Calculated properties

At the binary-encounter-Bethe (BEB) theory on G0W0 levels//ωB97X-D3(BJ) level, gaseous BEtCl (name: chloro(ethyl)boron) (remark: not checked against measurements) shows a total ionization cross section at an incident electron energy of 70 eV of 11.4 Å², a total ionization cross section at an incident electron energy of 100 eV of 10.9 Å², a total ionization cross section at an incident electron energy of 200 eV of 8.47 Å², a total ionization cross section at an incident electron energy of 500 eV of 4.87 Å² and a total ionization cross section at an incident electron energy of 1000 eV of 2.93 Å².
According to binary-encounter-Bethe (BEB) theory on G0W0 levels//ωB97X-D3(BJ), gaseous IrH3 (name: iridium trihydride) (remark: not checked against measurements) has a total ionization cross section at an incident electron energy of 70 eV of 9.21 Å², a total ionization cross section at an incident electron energy of 100 eV of 8.78 Å², a total ionization cross section at an incident electron energy of 200 eV of 6.87 Å², a total ionization cross section at an incident electron energy of 500 eV of 4.01 Å² and a total ionization cross section at an incident electron energy of 1000 eV of 2.43 Å².
According to binary-encounter-Bethe (BEB) theory on G0W0 levels//ωB97X-D3(BJ), gaseous AlMe2(iPr-amd) (name: (N,N'-diisopropylacetamidinato)dimethylaluminium) (remark: not checked against measurements) has a total ionization cross section at an incident electron energy of 70 eV of 36.9 Å², a total ionization cross section at an incident electron energy of 100 eV of 35.6 Å², a total ionization cross section at an incident electron energy of 200 eV of 27.9 Å², a total ionization cross section at an incident electron energy of 500 eV of 16.2 Å² and a total ionization cross section at an incident electron energy of 1000 eV of 9.77 Å².
At the binary-encounter-Bethe (BEB) theory on G0W0 levels//ωB97X-D3(BJ) level, gaseous InMe2Et (name: ethyldimethylindium) (remark: not checked against measurements) shows a total ionization cross section at an incident electron energy of 70 eV of 17.7 Å², a total ionization cross section at an incident electron energy of 100 eV of 17.1 Å², a total ionization cross section at an incident electron energy of 200 eV of 13.6 Å², a total ionization cross section at an incident electron energy of 500 eV of 8.06 Å² and a total ionization cross section at an incident electron energy of 1000 eV of 4.92 Å².
At the binary-encounter-Bethe (BEB) theory on G0W0 levels//ωB97X-D3(BJ) level, gaseous GeCl3(NEt2) (name: trichloro(diethylamino)germane) (remark: not checked against measurements) shows a total ionization cross section at an incident electron energy of 70 eV of 26.8 Å², a total ionization cross section at an incident electron energy of 100 eV of 25.9 Å², a total ionization cross section at an incident electron energy of 200 eV of 20.1 Å², a total ionization cross section at an incident electron energy of 500 eV of 11.6 Å² and a total ionization cross section at an incident electron energy of 1000 eV of 6.97 Å².
At the binary-encounter-Bethe (BEB) theory on G0W0 levels//ωB97X-D3(BJ) level, gaseous SeHPh (name: hydrido(phenyl)selenium) (remark: not checked against measurements) shows a total ionization cross section at an incident electron energy of 70 eV of 18.8 Å², a total ionization cross section at an incident electron energy of 100 eV of 17.9 Å², a total ionization cross section at an incident electron energy of 200 eV of 13.8 Å², a total ionization cross section at an incident electron energy of 500 eV of 7.92 Å² and a total ionization cross section at an incident electron energy of 1000 eV of 4.76 Å².
According to binary-encounter-Bethe (BEB) theory on G0W0 levels//ωB97X-D3(BJ), gaseous NiPr2 (name: diisopropylaminyl radical) (remark: not checked against measurements) has a total ionization cross section at an incident electron energy of 70 eV of 19.7 Å², a total ionization cross section at an incident electron energy of 100 eV of 19.2 Å², a total ionization cross section at an incident electron energy of 200 eV of 15.2 Å², a total ionization cross section at an incident electron energy of 500 eV of 8.86 Å² and a total ionization cross section at an incident electron energy of 1000 eV of 5.35 Å².
According to binary-encounter-Bethe (BEB) theory on G0W0 levels//ωB97X-D3(BJ), gaseous AsFCl (name: chlorofluoroarsenic) (remark: not checked against measurements) has a total ionization cross section at an incident electron energy of 70 eV of 7.96 Å², a total ionization cross section at an incident electron energy of 100 eV of 7.78 Å², a total ionization cross section at an incident electron energy of 200 eV of 6.21 Å², a total ionization cross section at an incident electron energy of 500 eV of 3.68 Å² and a total ionization cross section at an incident electron energy of 1000 eV of 2.23 Å².
At the binary-encounter-Bethe (BEB) theory on G0W0 levels//ωB97X-D3(BJ) level, gaseous GeCl(OH)2 (name: chlorodihydroxogermanium) (remark: not checked against measurements) shows a total ionization cross section at an incident electron energy of 70 eV of 10.4 Å², a total ionization cross section at an incident electron energy of 100 eV of 10.2 Å², a total ionization cross section at an incident electron energy of 200 eV of 8.26 Å², a total ionization cross section at an incident electron energy of 500 eV of 4.91 Å² and a total ionization cross section at an incident electron energy of 1000 eV of 2.99 Å².
At the binary-encounter-Bethe (BEB) theory on Hartree-Fock orbitals with an ωB97M-V threshold level, gaseous LaPhCl2 (name: dichloro(phenyl)lanthanum) (remark: not checked against measurements) shows a total ionization cross section at an incident electron energy of 70 eV of 23.8 Å², a total ionization cross section at an incident electron energy of 100 eV of 22.9 Å², a total ionization cross section at an incident electron energy of 200 eV of 17.9 Å², a total ionization cross section at an incident electron energy of 500 eV of 10.3 Å² and a total ionization cross section at an incident electron energy of 1000 eV of 6.23 Å².
At the binary-encounter-Bethe (BEB) theory on Hartree-Fock orbitals with an ωB97M-V threshold level, gaseous Sn(hmds)(OH) (name: (bis(trimethylsilyl)amido)(hydroxo)tin) (remark: not checked against measurements) shows a total ionization cross section at an incident electron energy of 70 eV of 31.0 Å², a total ionization cross section at an incident electron energy of 100 eV of 29.9 Å², a total ionization cross section at an incident electron energy of 200 eV of 23.4 Å², a total ionization cross section at an incident electron energy of 500 eV of 13.5 Å² and a total ionization cross section at an incident electron energy of 1000 eV of 8.16 Å².
According to binary-encounter-Bethe (BEB) theory on G0W0 levels//ωB97X-D3(BJ), gaseous MoO2(OiPr) (name: isopropoxodioxomolybdenum) (remark: not checked against measurements) has a total ionization cross section at an incident electron energy of 70 eV of 17.6 Å², a total ionization cross section at an incident electron energy of 100 eV of 17.6 Å², a total ionization cross section at an incident electron energy of 200 eV of 14.6 Å², a total ionization cross section at an incident electron energy of 500 eV of 8.86 Å² and a total ionization cross section at an incident electron energy of 1000 eV of 5.45 Å².
At the binary-encounter-Bethe (BEB) theory on G0W0 levels//ωB97X-D3(BJ) level, gaseous GeH3(NiPr2) (name: (diisopropylamino)germane) (remark: not checked against measurements) shows a total ionization cross section at an incident electron energy of 70 eV of 24.9 Å², a total ionization cross section at an incident electron energy of 100 eV of 23.9 Å², a total ionization cross section at an incident electron energy of 200 eV of 18.6 Å², a total ionization cross section at an incident electron energy of 500 eV of 10.8 Å² and a total ionization cross section at an incident electron energy of 1000 eV of 6.47 Å².
At the binary-encounter-Bethe (BEB) theory on G0W0 levels//ωB97X-D3(BJ) level, gaseous InH3(PH3) (name: trihydrido(phosphine)indium) (remark: not checked against measurements) shows a total ionization cross section at an incident electron energy of 70 eV of 10.8 Å², a total ionization cross section at an incident electron energy of 100 eV of 10.2 Å², a total ionization cross section at an incident electron energy of 200 eV of 7.99 Å², a total ionization cross section at an incident electron energy of 500 eV of 4.71 Å² and a total ionization cross section at an incident electron energy of 1000 eV of 2.88 Å².